Relaxed structures from a DFT study of interstitial O near the interface of amorphous HfO2 on amorphous InGaZnO4

They can include metastable forms and reference structures, such as a clean host or a free molecule. Learned potentials proposed many of the starting structures, and made any amorphous part.

A periodic cell (Ga20Hf40In20O161Zn20, charge +1, net moment 1 μB), relaxed in r2SCAN:
261
Lattice="11 0 0 0 11 0 0 0 26.3517" pbc="T T T"
O 7.827 0.996 0.042
Zn 6.644 5.452 0.066
O 6.073 8.266 0.1
In 1.76 9.329 0.176
O 5.247 10.977 0.432
O 4.595 5.524 0.473
Ga 0.917 4.332 0.714
O 3.439 8.201 0.687
In 9.581 2.103 0.914
O 10.436 5.601 0.941
Zn 5.253 1.96 1.022
O 0.271 7.962 1.073
O 7.625 9.729 1.564
O 7.221 5.507 1.846
Zn 7.077 7.699 1.762
In 4.808 9.558 1.836
O 0.784 10.291 1.808
In 1.896 1.043 1.917
O 1.949 5.381 1.921
In 9.741 9.592 1.851
O 0.769 2.854 1.985
Zn 7.278 0.579 2.051
O 3.678 2.126 2.213
O 6.636 2.409 2.339
Ga 9.05 5.497 2.287
In 3.69 6.604 2.308
O 8.909 7.48 2.314
Ga 0.689 6.746 2.42
O 9.287 0.789 2.614
O 9.245 3.643 2.711
O 5.39 7.781 2.829
O 3.198 10.434 2.844
Zn 2.985 3.758 2.894
Zn 6.22 4.183 2.931
O 1.99 7.81 3.139
O 5.851 10.87 3.387
O 4.529 4.871 3.457
O 10.523 5.919 3.645
Ga 1.591 9.598 3.579
Zn 4.227 0.918 3.743
In 0.131 3.83 3.824
Zn 8.144 2.455 3.877
O 10.425 9.313 3.921
O 1.239 0.636 4.088
In 9.217 7.621 4.537
In 10.217 0.392 4.614
O 2.033 4.026 4.57
O 7.733 6.04 4.59
In 5.859 7.24 4.816
Ga 6.864 10.416 4.825
O 3.727 6.832 4.912
O 7.377 8.704 4.935
O 6.759 3.317 5.013
O 8.185 0.732 5.205
O 10.238 2.622 5.227
O 3.749 1.734 5.407
O 2.093 9.442 5.43
In 3.683 4.823 5.557
Ga 7.295 4.832 5.907
In 2.036 0.621 6.098
Zn 5.432 2.182 6.083
Ga 3.033 8.015 6.096
O 5.998 0.102 6.317
O 5.666 5.625 6.326
O 9.966 7.527 6.496
O 10.985 10.741 6.503
O 4.808 8.47 6.679
Zn 0.44 8.802 6.8
Ga 10.656 3.056 6.974
Ga 7.753 0.987 7.09
O 0.106 4.773 7.432
O 8.368 4.891 7.406
O 1.879 7.428 7.385
Ga 4.903 10.144 7.46
O 1.019 1.918 7.622
O 3.317 4.493 7.576
Ga 9.791 6.1 7.598
O 6.485 2.263 7.697
O 3.163 10.706 7.703
O 9.208 2.166 7.779
Zn 5.56 6.965 7.754
O 8.476 10.583 8.04
Zn 1.776 5.611 8.095
In 10.412 0.384 8.45
O 7.209 7.271 8.694
O 0.616 9.526 8.838
In 7.814 3.466 8.937
O 5.77 10.412 9.031
Zn 2.041 2.263 9.179
Ga 4.219 4.519 9.272
O 4.521 6.43 9.271
O 10.275 6.677 9.338
In 7.576 9.195 9.261
Ga 2.4 9.989 9.258
Zn 5.512 1.38 9.448
O 3.951 2.662 9.554
O 6.112 4.468 10.02
O 3.663 8.891 9.999
O 2.407 5.386 10.108
Ga 10.911 8.335 10.085
O 2.167 0.454 10.292
O 7.187 1.949 10.283
O 10.102 0.916 10.415
Ga 3.162 7.131 10.548
O 9.041 3.963 10.589
In 6.342 6.591 10.564
O 9.285 9.036 10.607
Ga 9.644 5.69 10.784
O 1.354 2.74 10.956
O 1.407 7.899 11.084
O 6.502 8.775 11.096
Ga 4.925 9.827 11.118
O 5.073 0.653 11.312
In 8.321 0.64 11.375
Zn 0.658 0.593 11.566
In 3.403 1.822 11.584
Ga 1.712 4.399 11.638
O 8.193 6.427 11.623
Zn 6.761 3.324 11.71
O 0.011 5.211 11.911
O 4.551 6.739 11.885
O 3.507 3.906 12.136
In 9.873 3.221 12.447
In 8.585 8.436 12.555
O 0.29 9.942 12.58
O 4.224 9.395 12.789
O 7.935 2.159 12.898
Ga 4.468 5.217 12.885
Ga 1.058 8.315 12.972
O 8.113 10.496 13.05
O 6.195 4.522 13.147
O 10.78 1.543 13.195
O 2.655 0.992 13.333
O 10.392 7.47 13.363
O 2.012 6.681 13.462
Zn 5.511 8.228 13.488
O 1.184 3.905 13.581
Zn 7.771 5.782 13.703
O 7.215 7.61 13.841
O 9.389 4.59 13.988
Zn 10.261 10.712 13.958
Hf 0.224 5.707 14.129
Zn 3.282 10.299 14.165
Hf 1.432 2.108 14.451
Hf 7.445 0.972 14.643
O 4.256 5.505 14.714
O 1.843 8.841 14.755
O 5.674 2.26 15.059
Hf 2.981 7.108 15.279
O 4.695 8.201 15.32
Hf 5.68 4.237 15.385
O 8.993 10.9 15.422
O 0.68 0.315 15.541
O 8.447 2.362 15.746
O 7.346 5.212 15.678
O 6.1 10.831 15.719
O 2.887 2.621 15.819
O 1.643 5.618 15.847
O 0.104 2.814 15.911
O 10.198 6.017 15.911
O 3.375 10.714 16.071
Hf 9.181 4.277 16.201
Hf 4.518 1.273 16.496
Hf 10.034 1.177 16.607
Hf 1.28 9.706 16.702
Hf 5.8 9.056 16.767
O 7.481 8.069 16.928
O 2.377 7.827 17.143
O 10.783 8.254 17.138
O 5.379 4.295 17.324
Hf 1.749 3.362 17.436
Hf 0.585 6.401 17.453
O 10.855 4.328 17.662
O 5.055 7.407 17.91
O 10.425 10.592 17.856
O 5.828 1.469 18.023
O 8.286 4.635 17.977
Hf 6.723 6.123 18.131
Hf 9.015 8.764 18.13
O 3.452 2.296 18.238
O 9.318 2.006 18.331
O 2.222 10.214 18.346
O 1.014 1.905 18.527
O 5.067 9.918 18.534
O 2.089 5.143 18.554
O 7.924 10.405 18.59
Hf 3.517 8.48 19.006
Hf 5.195 3.227 19.116
O 8.097 7.183 19.184
Hf 9.773 3.83 19.324
O 10.568 6.098 19.337
Hf 9.589 0.45 19.646
Hf 2.52 0.837 19.602
Hf 6.262 0.246 19.74
O 5.824 5.304 19.697
O 1.642 7.753 19.699
O 9.95 8.842 19.99
O 6.807 2.512 20.145
O 4.514 1.272 20.337
Hf 1.372 5.741 20.381
O 0.428 0.173 20.596
O 8.612 4.813 20.613
O 2.938 9.932 20.622
O 4.098 3.857 20.728
O 0.423 3.991 20.685
O 4.242 7.596 20.665
O 9.593 2.243 20.821
O 8.052 0.176 20.945
Hf 9.249 6.751 20.903
Hf 0.763 9.115 21.032
O 2.217 1.974 21.285
O 5.928 9.923 21.444
Hf 4.662 5.719 21.545
Hf 7.496 3.506 21.741
Hf 0.344 2.202 21.832
O 0.16 7.007 21.767
O 7.825 7.826 21.845
O 2.538 5.928 22.003
Hf 4.053 2.332 22.222
O 6.493 5.193 22.296
Hf 4.12 9.275 22.256
Hf 7.829 9.788 22.408
O 2.047 8.685 22.615
O 10.017 9.516 22.561
O 3.997 0.252 22.833
O 6.09 2.352 22.813
O 8.981 5.739 22.926
O 5.048 7.406 23.101
O 4.136 4.271 23.162
O 0.519 0.805 23.427
O 8.55 2.988 23.405
O 0.322 3.397 23.466
Hf 7.264 6.72 23.532
Hf 1.508 6.957 23.457
O 8.493 0.108 23.997
O 3.026 2.136 24.078
O 7.277 8.708 24.133
Hf 9.734 4.421 24.34
Hf 10.351 10.392 24.354
O 6.116 0.138 24.452
O 3.91 9.342 24.546
Hf 7.153 1.891 24.575
O 0.064 6.038 24.631
O 5.73 5.846 24.794
O 2.927 6.326 24.773
Hf 4.13 0.435 24.852
O 0.579 8.62 24.878
Hf 1.151 2.044 24.969
Hf 3.979 4.261 25.1
Hf 4.502 7.529 25.258
O 8.373 6.3 25.373
O 5.086 2.462 25.506
O 7.157 3.654 25.744
Hf 7.218 9.963 25.799
O 10.76 0.78 25.921
O 10.8 3.359 25.907
Hf 10.117 7.273 25.911
O 9.272 9.229 25.929
O 8.58 3.615 25.96
O 2.281 3.665 25.984
O 2.39 0.436 26.093

A periodic cell (Ga20Hf40In20O161Zn20, charge +1, net moment 1 μB), relaxed in r2SCAN:
261
Lattice="11 0 0 0 11 0 0 0 26.3517" pbc="T T T"
O 7.827 0.997 0.042
Zn 6.643 5.453 0.065
O 6.073 8.267 0.1
In 1.76 9.329 0.175
O 5.246 10.977 0.432
O 4.595 5.525 0.473
Ga 0.917 4.332 0.714
O 3.438 8.202 0.687
In 9.58 2.103 0.914
O 10.435 5.601 0.94
Zn 5.253 1.961 1.022
O 0.271 7.962 1.073
O 7.624 9.73 1.564
O 7.221 5.508 1.846
Zn 7.077 7.699 1.762
In 4.808 9.558 1.836
O 0.784 10.291 1.808
In 1.895 1.043 1.917
O 1.948 5.381 1.922
In 9.74 9.593 1.851
O 0.769 2.854 1.985
Zn 7.278 0.579 2.051
O 3.677 2.126 2.213
O 6.636 2.409 2.339
Ga 9.049 5.497 2.287
In 3.69 6.604 2.308
O 8.908 7.48 2.314
Ga 0.688 6.746 2.42
O 9.287 0.789 2.614
O 9.244 3.643 2.711
O 5.39 7.781 2.829
O 3.197 10.435 2.844
Zn 2.984 3.759 2.894
Zn 6.219 4.183 2.93
O 1.99 7.81 3.139
O 5.851 10.87 3.387
O 4.529 4.871 3.457
O 10.523 5.919 3.645
Ga 1.591 9.598 3.579
Zn 4.227 0.919 3.743
In 0.131 3.83 3.824
Zn 8.143 2.455 3.878
O 10.424 9.313 3.92
O 1.238 0.636 4.088
In 9.216 7.621 4.537
In 10.217 0.392 4.614
O 2.033 4.026 4.57
O 7.733 6.04 4.59
In 5.858 7.24 4.816
Ga 6.863 10.417 4.826
O 3.726 6.832 4.911
O 7.376 8.704 4.935
O 6.759 3.317 5.014
O 8.184 0.733 5.205
O 10.237 2.622 5.227
O 3.749 1.735 5.407
O 2.092 9.442 5.429
In 3.683 4.823 5.557
Ga 7.295 4.832 5.907
In 2.035 0.621 6.098
Zn 5.432 2.182 6.083
Ga 3.032 8.015 6.095
O 5.998 0.102 6.317
O 5.666 5.625 6.326
O 9.966 7.527 6.496
O 10.985 10.741 6.503
O 4.807 8.471 6.679
Zn 0.439 8.802 6.8
Ga 10.655 3.056 6.974
Ga 7.753 0.987 7.09
O 0.105 4.773 7.432
O 8.368 4.891 7.406
O 1.879 7.429 7.384
Ga 4.903 10.144 7.46
O 1.018 1.918 7.622
O 3.316 4.494 7.576
Ga 9.79 6.101 7.598
O 6.485 2.264 7.697
O 3.162 10.707 7.702
O 9.207 2.166 7.779
Zn 5.559 6.965 7.754
O 8.475 10.583 8.04
Zn 1.776 5.612 8.096
In 10.411 0.384 8.45
O 7.209 7.272 8.694
O 0.616 9.527 8.838
In 7.813 3.466 8.937
O 5.769 10.413 9.031
Zn 2.04 2.263 9.179
Ga 4.218 4.52 9.273
O 4.521 6.43 9.271
O 10.275 6.678 9.338
In 7.576 9.196 9.261
Ga 2.399 9.989 9.258
Zn 5.512 1.381 9.448
O 3.95 2.662 9.554
O 6.112 4.469 10.02
O 3.663 8.892 9.999
O 2.407 5.387 10.109
Ga 10.91 8.336 10.085
O 2.166 0.454 10.292
O 7.186 1.95 10.283
O 10.101 0.916 10.415
Ga 3.161 7.132 10.548
O 9.04 3.964 10.588
In 6.341 6.592 10.564
O 9.284 9.037 10.607
Ga 9.644 5.691 10.784
O 1.353 2.741 10.956
O 1.407 7.899 11.084
O 6.501 8.775 11.096
Ga 4.924 9.828 11.118
O 5.072 0.654 11.312
In 8.32 0.641 11.375
Zn 0.657 0.593 11.566
In 3.402 1.822 11.584
Ga 1.712 4.399 11.638
O 8.192 6.428 11.623
Zn 6.761 3.324 11.71
O 0.01 5.212 11.911
O 4.551 6.739 11.885
O 3.506 3.907 12.135
In 9.873 3.222 12.447
In 8.584 8.437 12.555
O 0.289 9.942 12.58
O 4.223 9.396 12.789
O 7.934 2.159 12.898
Ga 4.467 5.217 12.886
Ga 1.058 8.316 12.972
O 8.112 10.496 13.05
O 6.194 4.523 13.147
O 10.78 1.543 13.195
O 2.654 0.992 13.333
O 10.392 7.47 13.363
O 2.011 6.682 13.462
Zn 5.511 8.229 13.488
O 1.184 3.905 13.581
Zn 7.771 5.783 13.703
O 7.214 7.611 13.841
O 9.389 4.59 13.988
Zn 10.261 10.712 13.959
Hf 0.224 5.707 14.129
Zn 3.282 10.3 14.165
Hf 1.431 2.108 14.451
Hf 7.445 0.973 14.643
O 4.256 5.505 14.714
O 1.843 8.842 14.755
O 5.673 2.261 15.059
Hf 2.981 7.109 15.279
O 4.694 8.202 15.32
Hf 5.68 4.238 15.385
O 8.993 10.9 15.422
O 0.679 0.316 15.541
O 8.446 2.363 15.746
O 7.346 5.213 15.678
O 6.1 10.832 15.719
O 2.886 2.621 15.819
O 1.642 5.619 15.846
O 0.104 2.814 15.911
O 10.197 6.017 15.911
O 3.374 10.715 16.071
Hf 9.181 4.277 16.201
Hf 4.518 1.273 16.496
Hf 10.033 1.178 16.607
Hf 1.28 9.707 16.702
Hf 5.8 9.056 16.767
O 7.481 8.069 16.928
O 2.376 7.827 17.143
O 10.782 8.255 17.138
O 5.378 4.295 17.324
Hf 1.749 3.362 17.436
Hf 0.585 6.401 17.453
O 10.855 4.329 17.662
O 5.055 7.408 17.91
O 10.424 10.593 17.856
O 5.828 1.469 18.023
O 8.286 4.635 17.977
Hf 6.723 6.123 18.131
Hf 9.015 8.764 18.13
O 3.452 2.296 18.238
O 9.317 2.007 18.33
O 2.221 10.214 18.346
O 1.013 1.906 18.528
O 5.067 9.919 18.534
O 2.089 5.143 18.554
O 7.924 10.406 18.589
Hf 3.517 8.481 19.006
Hf 5.195 3.228 19.116
O 8.097 7.184 19.183
Hf 9.772 3.83 19.324
O 10.567 6.099 19.337
Hf 9.589 0.45 19.646
Hf 2.52 0.837 19.602
Hf 6.261 0.246 19.739
O 5.824 5.305 19.697
O 1.642 7.754 19.698
O 9.95 8.843 19.989
O 6.806 2.512 20.145
O 4.514 1.273 20.337
Hf 1.372 5.741 20.381
O 0.428 0.173 20.596
O 8.611 4.814 20.613
O 2.938 9.932 20.622
O 4.098 3.858 20.728
O 0.423 3.991 20.685
O 4.242 7.597 20.665
O 9.592 2.243 20.821
O 8.052 0.177 20.945
Hf 9.248 6.751 20.903
Hf 0.763 9.116 21.032
O 2.217 1.975 21.285
O 5.928 9.923 21.444
Hf 4.662 5.719 21.545
Hf 7.496 3.506 21.741
Hf 0.343 2.202 21.832
O 0.16 7.008 21.767
O 7.825 7.826 21.845
O 2.538 5.929 22.003
Hf 4.053 2.333 22.222
O 6.493 5.194 22.296
Hf 4.12 9.275 22.255
Hf 7.828 9.789 22.408
O 2.046 8.685 22.615
O 10.016 9.517 22.561
O 3.996 0.252 22.833
O 6.09 2.353 22.813
O 8.981 5.74 22.926
O 5.047 7.406 23.101
O 4.136 4.272 23.162
O 0.519 0.805 23.427
O 8.55 2.988 23.405
O 0.321 3.397 23.466
Hf 7.264 6.721 23.531
Hf 1.508 6.958 23.456
O 8.493 0.108 23.997
O 3.025 2.137 24.079
O 7.277 8.709 24.133
Hf 9.734 4.421 24.339
Hf 10.351 10.393 24.354
O 6.115 0.138 24.452
O 3.909 9.342 24.546
Hf 7.152 1.891 24.574
O 0.064 6.038 24.631
O 5.73 5.847 24.793
O 2.927 6.327 24.773
Hf 4.129 0.436 24.852
O 0.578 8.62 24.878
Hf 1.151 2.044 24.968
Hf 3.979 4.262 25.1
Hf 4.501 7.53 25.258
O 8.373 6.301 25.373
O 5.086 2.463 25.506
O 7.156 3.655 25.743
Hf 7.218 9.963 25.799
O 10.76 0.781 25.921
O 10.799 3.359 25.907
Hf 10.117 7.273 25.911
O 9.271 9.229 25.929
O 8.579 3.616 25.959
O 2.28 3.666 25.984
O 2.39 0.436 26.093

A periodic cell (Ga20Hf40In20O161Zn20, charge +1, net moment 1 μB), relaxed in r2SCAN:
261
Lattice="11 0 0 0 11 0 0 0 26.3517" pbc="T T T"
O 7.862 1.008 0.085
O 6.04 8.367 0.117
In 1.776 9.315 0.243
O 4.365 5.685 0.423
O 5.196 0.045 0.459
O 3.46 8.234 0.704
Ga 0.905 4.285 0.77
In 9.511 2.131 0.927
O 10.407 5.528 0.903
Zn 5.245 1.99 1.023
O 0.375 7.894 1.141
Zn 7.024 7.488 1.61
O 7.584 9.74 1.562
O 7.193 5.378 1.752
In 4.883 9.536 1.849
In 9.69 9.596 1.88
O 0.766 10.262 1.854
In 1.894 1.016 1.955
O 0.789 2.82 2.037
O 1.884 5.328 2.027
Zn 7.268 0.566 2.109
O 3.677 2.122 2.218
In 3.683 6.559 2.241
Ga 9.017 5.476 2.275
O 8.853 7.442 2.32
O 6.649 2.393 2.37
O 9.284 0.789 2.64
Ga 0.724 6.735 2.551
O 9.25 3.619 2.68
O 5.4 7.713 2.803
O 3.219 10.414 2.838
Zn 2.977 3.73 2.958
Zn 6.222 4.172 2.989
O 2.038 7.797 3.209
O 5.85 10.837 3.433
O 4.52 4.859 3.494
Ga 1.631 9.591 3.6
Zn 4.236 0.903 3.742
O 10.488 5.898 3.664
In 0.131 3.82 3.832
Zn 8.161 2.436 3.894
O 10.371 9.287 3.933
O 1.243 0.612 4.107
In 9.157 7.605 4.531
In 10.212 0.368 4.619
O 2.016 3.987 4.637
O 7.703 5.993 4.556
In 5.826 7.193 4.787
Ga 6.852 10.382 4.878
O 6.772 3.296 5.029
O 3.717 6.821 4.985
O 7.329 8.661 5.003
O 8.18 0.701 5.229
O 10.209 2.621 5.226
O 3.753 1.726 5.405
O 2.087 9.443 5.461
In 3.669 4.815 5.591
Ga 7.29 4.82 5.916
In 2.034 0.63 6.111
Zn 5.432 2.174 6.086
Ga 3.025 8.018 6.146
O 5.668 5.607 6.349
O 5.994 0.102 6.358
O 9.951 7.528 6.481
O 10.977 10.751 6.512
O 4.783 8.487 6.732
Zn 0.417 8.809 6.793
Ga 10.652 3.065 6.968
Ga 7.749 0.999 7.101
O 0.099 4.778 7.441
O 8.367 4.904 7.409
O 1.848 7.444 7.422
Ga 4.886 10.155 7.499
O 1.014 1.931 7.629
O 3.295 4.503 7.609
Ga 9.791 6.112 7.596
O 6.481 2.281 7.705
Zn 5.567 6.975 7.749
O 3.155 10.746 7.727
O 9.204 2.179 7.78
Zn 1.759 5.626 8.119
O 8.47 10.604 8.066
In 10.409 0.405 8.457
O 7.215 7.284 8.696
O 0.604 9.555 8.844
In 7.821 3.483 8.938
O 5.759 10.434 9.071
Zn 2.042 2.286 9.182
Ga 4.215 4.541 9.289
O 4.53 6.444 9.281
O 10.28 6.697 9.335
In 7.577 9.206 9.268
Ga 2.382 10.011 9.27
Zn 5.517 1.419 9.451
O 3.95 2.685 9.566
O 6.115 4.482 10.039
O 3.662 8.91 9.975
O 2.404 5.419 10.132
Ga 10.907 8.357 10.083
O 2.173 0.477 10.309
O 7.2 1.969 10.278
O 10.108 0.949 10.421
Ga 3.162 7.163 10.547
O 9.043 3.985 10.592
In 6.351 6.607 10.563
O 9.284 9.059 10.614
Ga 9.645 5.711 10.778
O 1.361 2.769 10.965
O 1.406 7.937 11.083
O 6.499 8.794 11.101
Ga 4.931 9.876 11.074
O 5.093 0.7 11.325
In 8.326 0.661 11.37
Zn 0.66 0.64 11.573
In 3.41 1.847 11.591
O 8.201 6.452 11.618
Zn 6.766 3.35 11.704
Ga 1.711 4.427 11.654
O -0.001 5.236 11.924
O 4.558 6.768 11.893
O 3.513 3.932 12.144
In 9.863 3.258 12.463
In 8.582 8.462 12.559
O 0.287 9.984 12.58
O 4.201 9.438 12.734
O 7.936 2.192 12.891
Ga 4.479 5.239 12.882
Ga 1.059 8.36 12.967
O 8.124 10.529 13.054
O 10.786 1.589 13.212
O 6.21 4.551 13.161
O 2.674 1.039 13.355
O 2.002 6.718 13.449
O 10.392 7.511 13.377
Zn 5.489 8.234 13.388
O 1.189 3.95 13.59
Zn 7.776 5.818 13.72
O 7.189 7.625 13.806
O 9.37 4.627 14.014
Zn 10.259 10.752 13.955
Hf 0.211 5.745 14.133
Zn 3.319 10.337 14.152
Hf 1.447 2.156 14.462
Hf 7.449 1.014 14.633
O 4.248 5.524 14.711
O 1.863 8.893 14.738
O 5.672 2.293 15.043
Hf 2.986 7.143 15.244
O 4.681 8.249 15.225
Hf 5.68 4.26 15.364
O 8.996 10.935 15.429
O 0.697 0.364 15.537
O 8.446 2.41 15.735
O 6.096 10.905 15.703
O 7.316 5.285 15.758
O 1.632 5.669 15.822
O 2.886 2.649 15.858
O 0.116 2.848 15.924
O 10.184 6.044 15.933
O 3.423 10.742 16.074
Hf 9.178 4.31 16.244
Hf 4.539 1.328 16.522
Hf 10.035 1.223 16.597
O 7.526 8.336 16.698
Hf 5.761 9.114 16.677
Hf 1.316 9.766 16.677
O 2.405 7.863 17.122
O 10.822 8.314 17.058
O 5.363 4.223 17.295
Hf 0.606 6.453 17.422
Hf 1.749 3.367 17.486
O 10.846 4.321 17.69
O 5.084 7.421 17.799
O 10.442 10.637 17.832
Hf 9.006 8.891 17.933
O 8.268 4.626 18.024
Hf 6.629 6.069 18.043
O 5.862 1.468 18.065
O 9.317 2.028 18.32
O 3.472 2.274 18.274
O 2.244 10.26 18.34
O 5.082 9.897 18.531
O 1.036 1.921 18.596
O 2.083 5.174 18.553
O 7.947 10.484 18.571
O 8.047 7.279 18.956
Hf 3.49 8.499 18.963
Hf 5.246 3.217 19.168
O 10.56 6.136 19.232
Hf 9.736 3.842 19.352
Hf 9.583 0.474 19.645
Hf 2.554 0.857 19.642
O 5.703 5.326 19.576
Hf 6.253 0.166 19.734
O 1.598 7.788 19.66
O 9.922 8.893 19.901
O 6.892 2.722 20.22
O 4.602 1.28 20.391
Hf 1.287 5.758 20.361
O 0.434 0.179 20.609
Hf 9.229 6.958 20.599
O 4.175 7.568 20.591
O 2.939 9.927 20.613
O 4.068 3.795 20.74
O 0.427 3.986 20.691
O 8.721 4.958 20.714
O 9.636 2.245 20.793
O 8.034 0.175 20.955
Hf 0.758 9.133 21.02
O 2.267 1.936 21.383
O 5.939 9.835 21.411
Hf 4.498 5.678 21.467
O 0.046 7.008 21.712
Hf 0.371 2.167 21.859
Hf 7.605 3.616 21.867
O 7.933 7.794 21.877
O 2.431 5.904 21.985
O 6.339 5.219 22.065
Hf 4.113 9.212 22.23
Hf 4.132 2.322 22.308
Hf 7.868 9.777 22.418
O 10.031 9.54 22.55
O 2.007 8.644 22.582
O 4.035 0.197 22.832
O 6.173 2.507 22.939
O 4.925 7.321 23.02
O 4.081 4.271 23.183
O 8.789 2.657 23.326
O 8.44 5.229 23.329
Hf 6.925 6.692 23.326
O 0.609 0.746 23.459
O 0.464 3.317 23.521
Hf 1.433 6.93 23.452
O 6.969 8.811 24.048
O 8.479 10.985 24.081
O 3.286 2.088 24.301
Hf 9.755 4.17 24.378
Hf 10.391 10.358 24.394
O 3.896 9.233 24.518
O 6.103 0.327 24.569
Hf 7.294 1.978 24.628
O 10.922 5.978 24.57
O 2.874 6.324 24.708
O 8.419 7.127 24.816
Hf 4.121 0.206 24.865
O 5.886 5.835 24.884
O 0.614 8.582 24.908
Hf 1.229 1.969 25.024
Hf 3.959 4.321 25.153
Hf 4.533 7.395 25.355
O 8.261 3.569 25.709
O 5.559 3.076 25.766
Hf 7.236 10.005 25.803
O 10.794 0.733 25.92
O 10.784 3.236 25.979
O 2.255 3.646 26.013
O 8.253 6.566 26.041
Hf 10.253 7.26 25.994
O 9.328 9.249 26.011
O 2.393 0.375 26.123
Zn 6.746 4.742 26.313
